Simulation summary

formula  system  functional  Wiberg bond order of the Pt–O(carboxyl) bond  WBI_min(Pt–OH2)  largest Wiberg index between platinum and any aqua ligand
[Pt(C3H3O4)(H2O)3]+ in water  square planar, singlet, ligand bound by 1 carboxyl O, protonated at carboxyl O; ligand, in any protonation state: malonate  ωB97M-V/SMD//B3LYP-D4 with no outer waters  0.45  0.33  0.41